Simulation summary

Crystal	Symmetry	Functional	Density of states within about 0.4 eV of the Fermi level [states/eV per atom]
trigonal ZrTa5C6	P-3m1, No. 164	r²SCAN	0.287